CaTl2Si2 in P4mm, +0.5% biaxial strain in the (110) plane | DFT (PBEsol) | strain energy per atom 0.286 meV/atom | mean in-plane stress σ_∥ (positive = tensile) 0.335 GPa
LuGa2AlO6 in R3 | revTPSS | directionally averaged hole effective mass (harmonic mean) 1.903 m_e
NbMo5N6 in C2/m, +1.5% uniaxial strain along [001] | r2SCAN meta-GGA | atomic volume 10.2 Å3/atom
NaBiF₄ in R-3m | PET-MAD-S 1.6+D3(BJ) (machine-learned potential) | elastic constant C44 21.69 GPa | Poisson's ratio (Voigt–Reuss–Hill average) 0.294 | polycrystalline P-wave velocity 3.753 km/s | polycrystalline shear wave velocity 2.029 km/s | θ_D^el 275.2 K
Co₇Ni in Pmm2, +1.5% (001) biaxial strain | PET-OMat-S (machine-learned potential) | atomic volume 11.0 Å3/atom
MnGeCl₆ in R3 | r2SCAN meta-GGA (remark: doubtful: it includes the strain energy of another functional's geometry) | E_form -1.17 eV/atom
Li₂FeCoP₂ in P-4m2, (001)-plane biaxial strain: +1%, cell clamped out of plane | r2SCAN+rVV10 (remark: doubtful: the average over energy may be far from the value at the Fermi level itself, and can even change the other way) | electronic DOS in a window of about ±0.2 eV centered on the Fermi energy 0.219 states/eV per atom
B₄P₃N in P-43m | DFT (PBE) | lattice parameter along the a axis 4.339 angstrom | ρ_calc 3.053 g/cm3 | mean nearest-neighbour distance 1.796 angstrom
PbSc₂Te₄ in R-3m | rVV10 | Hill shear modulus 17.08 GPa | modulus of elasticity (Hill average) 43.64 GPa | elastic constant C11 64.53 GPa | elastic constant C12 20.48 GPa | elastic constant C13 19.44 GPa
W₂SSeTe₂ in P3m1, under 2 GPa | r2SCAN+rVV10 | atomic volume 21.4 Å3/atom
MoFeB2 in Pmc21 | r2SCAN meta-GGA | electronic DOS in a window of about ±0.2 eV centered on the Fermi energy 0.467 states/eV per atom | spin polarization P close to the Fermi level -25.24 % | maximum atom-resolved spin moment 2.327 μB
SnSiO₄ in Cmmm, lattice fixed to that of SnGeO₄ | GW (G0W0@PBEsol) | calculated minimum direct band gap 2.279 eV
SnZnO₂ in P4mm | DFT-LDA | atomic volume 16.1 Å3/atom
WV₃Se₂Te₆ in P3m1 | LAK | net magnetization 0.26 Bohr magnetons per atom
InLiMn2O4 in Pmm2 | DFT (PBE) | net magnetization 1.24 Bohr magnetons per atom
Sc₂BiAlO₆ in Cm | mBJ | conduction-band effective mass 1.12 m_e